Calculated properties

## otherwise H-covered 3C-SiC(001)-2×1, reaction SiH4(g) → SiH3* + H* (dissociative adsorption) at the two atoms of one dimer (bare Si and bare Si), 1.52 nm² cell
transition-state theory on rev-vdW-DF2//r²SCAN+rVV10 results
remark: r2SCAN+rVV10 missed its lab check on barriers
base-10 logarithm of the per-site rate (s⁻¹, per free site) of barrier crossing from the gas at 1 Torr and 1100 °C: 3.7
base-10 logarithm of the per-site rate (s⁻¹, per free site) of barrier crossing from the gas at 1 Torr and 1350 °C: 3.7
base-10 logarithm of the per-site rate (s⁻¹, per free site) of barrier crossing from the gas at 1 Torr and 1600 °C: 3.7
log₁₀ of the first-order rate constant for reaction from the adsorbed state, in s⁻¹, at 1100 °C: 11.9

## (100) surface of Si0.5Ge0.5 in the 2×1 reconstruction with one F at each end of every dimer, etch step F2(g) → F (on a further Si) + F (on the site's neighbour Ge and a further Ge), with the surface's Ge-Ge parted (the first reaction of F2 near the Si-Ge back bond of (*Ge)2(*GeF)SiF), at a site with one Si that starts bonded to F at 1.59, Ge at 2.38, Ge at 2.39 and Ge at 2.46 Å, 1.22 nm² cell
transition-state theory on rev-vdW-DF2//r²SCAN+rVV10 results
remark: r2SCAN+rVV10 missed its lab check on barriers; another bond may react more easily; one random arrangement of the alloy
log10 reaction rate (s⁻¹ per free site, from gas, 1 Torr, 25 °C): 4.7
log10 reaction rate (s⁻¹ per free site, from gas, 1 Torr, 250 °C): 3.9
log10 reaction rate (s⁻¹ per free site, from gas, 1 Torr, 600 °C): 3.7

## H-terminated Si(111) (one H per surface Si atom), etch step (*Si)GeH2Cl + H2O(g) → *SiH + GeH2Cl(OH)(g) (H2O breaking the last Ge-Si back bond), simulation box with 1.15 nm² in-plane area
transition-state theory on HSE06-D3(BJ)//r²SCAN+rVV10 with a CCSD(T) cluster correction results
remark: r2SCAN+rVV10 missed its lab check on barriers; a lower path may exist
log10 reaction rate (s⁻¹ per free site, from gas, 1 Torr, 25 °C): -28.9
log10 reaction rate (s⁻¹ per free site, from gas, 1 Torr, 250 °C): -15.6
log10 reaction rate (s⁻¹ per free site, from gas, 1 Torr, 600 °C): -8.4
base-10 logarithm of the first-order rate constant in s⁻¹ for reaction of the adsorbed reactant at 25 °C: -23.1
base-10 logarithm of the first-order rate constant in s⁻¹ for reaction of the adsorbed reactant at 250 °C: -8.9

## α-cristobalite SiO2(101) with 4.9 single silanols per nm², reaction O-SiH2(SiH3)* + O3 → O-SiH(SiH3)(OOOH)* (oxidant's insertion; following O-H* + Si3H8 → O-SiH2(SiH3)* + SiH4; the grafted Si is bonded to one O of the surface), 1.63 nm² cell
transition-state theory on RPBE//r²SCAN+rVV10 results
remark: not checked against measurements; one determinant describes ozone poorly
base-10 logarithm of the per-site rate (s⁻¹, per free site) of barrier crossing from the gas at 1 Torr and 100 °C: -1.5
base-10 logarithm of the per-site rate (s⁻¹, per free site) of barrier crossing from the gas at 1 Torr and 200 °C: -0.8
base-10 logarithm of the per-site rate (s⁻¹, per free site) of barrier crossing from the gas at 1 Torr and 300 °C: -0.3
base-10 logarithm of the per-site rate (s⁻¹, per free site) of barrier crossing from the gas at 1 Torr and 400 °C: 0.1

## fluorinated α-Al2O3(0001), with 10.2 F per nm², ligand transfer F* + HCOOH → HCOO* + HF, which hands HCOO to a top Al atom (originally bonded to 2 O and 2 F), 1.37 nm² cell
transition-state theory on rev-vdW-DF2//r²SCAN+rVV10 results
remark: r2SCAN+rVV10 missed its lab check on barriers; a lower path may exist; the products lie above the transition state; the starting site has a lower form
log10 of the rate per empty site in s⁻¹ for gas-phase reactant at 1 Torr crossing the barrier at 350 °C: 3.3
log10 of the first-order rate constant in s⁻¹ for reaction of the adsorbed reactant at 150 °C: 0.0
log10 of the first-order rate constant in s⁻¹ for reaction of the adsorbed reactant at 250 °C: 2.5
log10 of the first-order rate constant in s⁻¹ for reaction of the adsorbed reactant at 350 °C: 4.2

## Ge(100)-(2×1), with one H on each dimer atom, etch step (*Ge)2(*GeH)Ge(CH3) + HCl(g) → (*Ge)2GeCl(CH3) + *GeH2 (HCl breaking the Ge-Ge dimer bond), 1.28 nm² cell
transition-state theory on RPBE//r²SCAN+rVV10 results
remark: r2SCAN+rVV10 missed its lab check on barriers
log10 reaction rate (s⁻¹ per free site, from gas, 1 Torr, 25 °C): -21.9
log10 reaction rate (s⁻¹ per free site, from gas, 1 Torr, 250 °C): -11.1
log10 reaction rate (s⁻¹ per free site, from gas, 1 Torr, 600 °C): -5.2

## clean GaN(10-10) surface, reaction NH2N(CH3)2(g) → NH2* + N(CH3)2* (dissociative adsorption; NH2 goes to the N atom and N(CH3)2 to the Ga atom) at two top atoms that face each other across a trough (bare Ga and bare N), slab model with a 1.32 nm² lateral cell
transition-state theory on HSE06-D3(BJ)//r²SCAN+rVV10 results
remark: r2SCAN+rVV10 missed its lab check on barriers
base-10 logarithm of the per-site rate (s⁻¹, per free site) of barrier crossing from the gas at 1 Torr and 700 °C: -1.8
base-10 logarithm of the per-site rate (s⁻¹, per free site) of barrier crossing from the gas at 1 Torr and 900 °C: -1.2
base-10 logarithm of the per-site rate (s⁻¹, per free site) of barrier crossing from the gas at 1 Torr and 1100 °C: -0.7
log₁₀ of the first-order rate constant for reaction from the adsorbed state, in s⁻¹, at 700 °C: 0.3
log₁₀ of the first-order rate constant for reaction from the adsorbed state, in s⁻¹, at 900 °C: 2.8
log₁₀ of the first-order rate constant for reaction from the adsorbed state, in s⁻¹, at 1100 °C: 4.6